When NH2O⁻ attack on the Si–H bond of SiH-H at an edge site of a 10-atom Si cage cluster terminated with H as on Si(100), in aqueous solution (3 further explicit waters, etchant at 1 mol/L, associative path) is calculated with LC-ωPBE-D3(BJ)/SMD//B3LYP-D4 (remark: this method missed its lab check), the Gibbs energy of the reactant complex relative to the separated reactants (25 °C) is 23.5 kJ/mol, the Gibbs energy of the intermediate relative to the separated reactants (adduct, 25 °C) is 13.5 kJ/mol, the Gibbs energy of the second transition state relative to the separated reactants (Si-H breaks and H transfer, 25 °C) is 67.7 kJ/mol and the Gibbs energy of the product complex relative to the separated reactants (25 °C) is -41.8 kJ/mol. When a single W adatom on Pt(111) under 1.5% of biaxial compression is calculated with r2SCAN+rVV10 (remark: this method missed its lab check on metal adatoms; the program warned about an electronic state), the adsorption energy from the free atom (negative if bound) is -6.010 eV. We ran r2SCAN ΔSCF on HSE06+D3(BJ) geometries on a Mo atom (bonded to 5 S at 2.36 to 2.39 Å; 2.4 Å from the defect's centre; 3.0 Å into the monolayer MoS2 from the other interface) at an S vacancy (charge 0; 1.5 Å into the monolayer MoS2 from the interface) in a stack of amorphous HfO2 on monolayer MoS2 (remark: atoms' shifts narrowly missed their lab check; one small model of the interface) and found that its core-level Mo 3d binding-energy shift (relative to the same atom without the defect) is -0.15 eV. We ran HSE06 on oxygen vacancy (V_O) in a-SnO2 (mean over 17 sites with 3 Sn around the O site, Fermi level at the conduction band minimum, against ½O2) (remark: a learned potential made the glass; not checked against measurements; some of its traps are shallow in r2SCAN, and may ionise in a larger cell; at some sites another trap is over 1 eV lower) and found that its formation energy (charge 0) is 3.26 eV. We ran optB88-vdW//rev-vdW-DF2 on the reaction Ir(MeCp)(chd)* + O* → Ir(cyclo[C(CH2)CHCHCHCH])(chd)* + OH* on Ir(211) precovered with 7.7 O per nm² (1.82 nm² cell, chd: 1,3-cyclohexadiene) (remark: the same calculation in rev-vdW-DF2 missed its lab check on clean surfaces' barriers; an adsorbate's ring lies on the surface, and has nearly left its metal; an adsorbed state may be short-lived; the barrier may be too low, as DFT didn't follow the whole path) and found that its activation barrier from the separately adsorbed reactants is 0.72 eV. When Sb≡Si3 in place of •Si≡Si3 near the (001) Si/Al2O3 interface (0.9 Å into the Si from interface 1, the upper (001) face of Si against Al2O3) is calculated with HSE06 (remark: one site in one model), the net spin moment (charge state 0) is 0.00 μB, the length of the Sb atom's shortest bond, to Si (charge state 0) is 2.518 Å and the intrinsic atomic orbital (IAO) charge of the Sb atom (charge state 0) is 0.13 e. When Cu diffusion via vacancies in titanium monosilicide (TiSi) (space group Pnma) (on Ti's site, paired with a vacancy of Ti, axes b < c < a) is calculated with PBEsol on r2SCAN geometries (remark: not checked against measurements), the solute-vacancy binding energy (positive if they attract) is 0.25 eV. We ran TASK on Sn on Zn's site with added H near the interface of amorphous Al2O3 on ZnO(11-20) (2.3 Å into the ZnO from interface 1) (remark: one site in one model; the same calculation in HSE06 missed its lab check) and found that its transition level above valence band of ZnO (+3/+1) is 1.56 eV. When a surface O atom (bonded to Si, and to Sb of the adsorbate; 0.4 Å below the adsorbate-free surface's top heavy atom) beside the adsorbed product of the step O-SbI2* + H2O → O-SbI(OH)* + HI (earlier: SbI3 binds at O-H and loses I as HI) on (101) surface of α-cristobalite SiO2 with a single-silanol density of 4.9 nm⁻² (coverage 0.61 per nm²) is calculated with PBEsol ΔSCF on r2SCAN+rVV10 geometries (remark: its lab check passed, but had no case like this; the product may have lower forms; less sure, as electrons probably drifted into a level that the hole pulls down), the core-level O 1s binding energy (from the vacuum level of the adsorbate-free surface, calibrated to one measured line) is 537.39 eV and the core-level O 1s binding-energy shift (relative to the substrate's own line) is -0.55 eV. We ran PBEsol on HSE06 geometries on the Li_Al-Sc_Al complex in w-aluminum nitride (charge -1, spin 1/2, about Cs symmetry, nucleus: N with 3 Al at 1.82 to 1.85 Å and 1 Li at 1.95 Å, 3.21 Å from the atom with the most spin, mean of 2 alike) and found that its isotropic ¹⁴N hyperfine coupling a is 4.16 MHz, its axial ¹⁴N hyperfine coupling b (A∥ = a + 2b) is 4.71 MHz and its net spin on the atom (in its Voronoi cell) is 0.098 electrons. When the (10-10) surface of silicon carbide (SiC) (space group P6_3mc) (wurtzite structure, 18.6 Å slab, relaxed in the 1×1 cell, cut between atomic planes 1.77 Å apart, with Si and C outermost on both sides) is calculated with r²SCAN (remark: may be a surface state), the depth of the highest filled level below the vacuum level is 5.78 eV. We ran PBEsol on HSE06 geometries on the Be_B-Si_B complex in hexagonal boron nitride (at the measured lattice, charge -1, spin 1/2, about C1 symmetry, nucleus: Be with 3 N at 1.54 to 1.58 Å, part of the defect, 2.51 Å from the atom with the most spin) (remark: this charge is never the stable one) and found that its isotropic ⁹Be hyperfine coupling a is 0.22 MHz, its axial ⁹Be hyperfine coupling b (A∥ = a + 2b) is -0.41 MHz, its quadrupole coupling eQVzz/h of ⁹Be is 2.36 MHz and its net spin on the atom (in its Voronoi cell) is 0.005 electrons. When Si on Hf's site with added H near the interface of amorphous HfO2 on amorphous InGaZnO4 (2.6 Å into the amorphous HfO2 from interface 1) is calculated with HSE06 (remark: one site in one model; its depth differs with its charge; not checked against measurements), the binding energy (positive if bound) relative to a free H atom (charge +1 before and after) is 4.83 eV and the binding energy (positive if bound) relative to a free H atom (Fermi level at the CBM of amorphous InGaZnO4) is 3.51 eV. We ran ωB97M-V//ωB97X-D3(BJ) on the gas-phase ion-pair formation e⁻ + MgCpPh → MgCp⁺ + Ph⁻ + e⁻ (remark: not checked against measurements) and found that its thermochemical threshold energy at 0 K is 8.58 eV. When the Be_Mo defect in molybdenum monocarbide (MoC) (space group P-6m2) (rich limits set by the pure elements or spontaneous vacancies, ignoring other compounds) is calculated with optB86b-vdW on r2SCAN geometries (remark: not checked against measurements), the solution energy (Mo-rich, Be from bulk Be) is 4.10 eV and the solution energy (C-rich, Be from bulk Be) is 3.65 eV. When one impact of a neutral 15 eV Ar atom on Cl-terminated Si0.5Ge0.5(100)-(2×1) (one Cl per dimer atom) (incident along the normal, aimed at a point 0.1 Å from the highest atom, which is Cl, on a line that passes 0.10 Å from Cl 2.0 Å above the top and 0.75 Å from Ge at the top, slab at 0 K, depths below the host's highest atom, negative above it) is calculated with r2SCAN molecular dynamics (remark: one trajectory, not a mean), the depth of the projectile (at 1.3 fs) is -5.73 Å, the depth of the projectile (at 8.9 fs) is -5.08 Å, the depth of the projectile (at 16.6 fs) is -4.43 Å, the depth of the projectile (at 25.1 fs) is -3.79 Å, the depth of the projectile (at 29.5 fs) is -3.56 Å and the depth of the projectile (at 54.4 fs) is -3.58 Å. When the second transition state in the aqueous cleavage of the Si-Si bond of Si(OH)3-Si(OH)3 (a cluster model of silicon) by HF2⁻ (3 further explicit waters, etchant at 1 mol/L, associative path; at this point: Si-Si breaks) is calculated with ωB97M-V/SMD//B3LYP-D4, the Si-Si Wiberg bond order (bond to the leaving group) is 0.28, the intrinsic atomic orbital charge on the central Si is 1.85 e and the intrinsic atomic orbital charge on the leaving Si is 0.97 e. We ran BEEF-vdW on rev-vdW-DF2 geometries on an ordered monolayer of the phosphonic acid C4H11O3P (R-PO(OH)2 → RPO3H* + H*, R = butyl, H* on a surface anion) on rutile GeO2, clean (110) surface (2.8 molecules per nm², 1 per cell) (remark: not checked against measurements; sensitive to the slab's thickness) and found that its reaction energy per molecule (from the uncoated surface and the gas, negative if favourable) is -2.43 eV. We ran LDA on wurtzite Zn0.67Mg0.33O with Sc on 12.5% of the cation sites and compensating vacancies on 6.25% of the cation sites (stress-free, one quasi-random Zn23Mg16Sc6O48 cell) (remark: not checked against measurements) and found that its longitudinal sound speed along c at open circuit is 5.54 km/s. We ran r²SCAN on C on O's site next to W on In's site in bixbyite In2O3 (space group Ia-3) (charge +3, on the In site with 6 O at 2.13 to 2.23 Å) and found that its Bader charge of O (one atom 3.7 Å from the defect's centre) is -1.27 e, its Bader charge of O (one atom 3.8 Å from the defect's centre) is -1.27 e, its Bader charge of In (mean over 2 atoms 3.8 Å from the defect's centre) is 1.94 e, its Bader charge of O (one atom 3.9 Å from the defect's centre) is -1.27 e and its Bader charge of In (one atom 4.1 Å from the defect's centre) is 1.93 e. We ran r²SCAN on Os diffusion via vacancies in divanadium nitride (V2N) (space group P-31m) (on V's site, paired with a vacancy of V) (remark: not checked against measurements) and found that its solute-vacancy binding energy (positive if they attract) is 0.54 eV. When a C atom (in C9H21O3Ti; bonded to 3 H and C; one of 6 alike) of the adsorbed product of the step O-H* + Ti(OiPr)4 → O-Ti(OiPr)3* + iPrOH on β-phase Ga2O3 (010) facet with a hydroxyl layer of 5.8 terminally bound and 5.8 bridge-bonded OH per nm² (coverage 0.73 per nm²) is calculated with HSE06 ΔSCF on r2SCAN+rVV10 geometries (remark: not checked against measurements; the product may have lower forms), the core-level C 1s binding-energy shift (relative to C bonded to 3 H and C in gaseous Ti(OiPr)4) is -0.28 eV. We ran r2SCAN+rVV10 with HSE06 band edges on the Zn_Bi defect in BiSbTe3 (space group P2/m) (an ordered alloy, with the pure elements as reservoirs) (remark: an unsure finite-size correction; not checked against measurements) and found that its formation energy with Fermi level in mid gap is -0.01 eV and its most stable charge with Fermi level in mid gap is -1 e. When Sb diffusion via vacancies in nickel disilicide (NiSi2) (space group Fm-3m) (on Si's site, paired with a vacancy of Si, rich limits set by the pure elements or spontaneous vacancies, ignoring other compounds) is calculated with optB86b-vdW on r2SCAN geometries (remark: the same calculation in r2SCAN missed its lab check; an upper bound; diffusion in real samples may be far faster), the activation energy of diffusion with equilibrium vacancies (Ni-rich) is 0.73 eV and the activation energy of diffusion with equilibrium vacancies (Si-rich) is 1.22 eV. When Si on Ga's site with added H near the interface of Al2O3 on GaN(0001) (6.1 Å into the GaN from interface 1, the Ga face, (0001), of GaN against Al2O3) is calculated with r²SCAN (remark: one site in one model; not checked against measurements), the binding energy (positive if bound) relative to a free H atom (Fermi level at the CBM of GaN) is 0.91 eV. We ran r2SCAN-D4/SMD//B3LYP-D4 on the cleavage of the Ge-H bond of Ge(GeH3)3-H (a cluster model of germanium) by HF2⁻ with NH4⁺ in aqueous solution (3 further explicit waters, etchant at 1 mol/L, its parts already together, direct path with no adduct) (remark: this method missed its lab check; ωB97M-V's barriers for Ge and SiGe are far above those from measured etch rates) and found that its Gibbs energy barrier at 25 °C (largest rise from the reactants or any minimum reached first) is 121.2 kJ/mol and its log10 of the Eyring rate per bond in s⁻¹ (25 °C, 1 mol/L of preassociated etchant) is -8.4. When an ordered alloy with Ag on 1 of 16 Cu sites in Cu (space group Fm-3m) (neutral Cu15Ag cell of symmetry Im-3m, in tension along [110], other stresses relaxed) is calculated with r²SCAN, the transverse strain (perpendicular to the load and to [001], at 1% tensile strain) is 0.1 %, the transverse strain (perpendicular to the load and to [001], at 2.5% tensile strain) is 0.4 %, the transverse strain (perpendicular to the load and to [001], at 5% tensile strain) is 0.8 %, the transverse strain (perpendicular to the load and to [001], at 6.2% tensile strain) is 1.2 %, the transverse strain (perpendicular to the load and to [001], at 7.5% tensile strain) is 1.5 % and the transverse strain (perpendicular to the load and to [001], at 8.1% tensile strain) is 1.7 %. We ran rev-vdW-DF2 on an isolated Pt adatom on Cl-terminated Si(100)-(2×1) (one Cl per dimer atom) (remark: the same calculation in r2SCAN+rVV10 missed its lab check on metal adatoms; the adatom is metastable, as it's lower once it enters or rearranges the surface) and found that its adsorption energy from the free atom (negative if bound) is -4.876 eV. When the Pt_i defect in zinc-blende cadmium sulfide (space group F-43m) is calculated with DD-RSH-CAM (remark: a lower state may be missing; a further charge may be stable; this method missed its lab check), the highest stable charge is 2 e and the lowest stable charge is 0.00 e. We ran HSE06 on r2SCAN geometries on Br-doped ZnTe (F-43m, 5.6×10²⁰ cm⁻³, 3.12% of Te sites substituted) (periodic array of neutral dopants, at the undoped r2SCAN+rVV10 lattice, no spin-orbit coupling) (remark: this method missed its lab check) and found that its calculated change in the band gap on doping (between the host-like band edges) is -0.171 eV. We ran r2SCAN-D4//ωB97X-D3(BJ) on the exchange reaction RuH3F2(g) + SiH4(g) → RuH4F(g) + SiH3F(g) (remark: not checked against measurements) and found that its reaction enthalpy at 298 K is -121.9 kJ/mol. When a 5-atom Mo cluster on graphene (lowest form found, unreacted with the surface) is calculated with PBEsol (remark: the same calculation in r2SCAN+rVV10 missed its lab check; the program warned about an electronic state), the binding energy per atom against isolated adatoms (positive if bound) is 3.17 eV.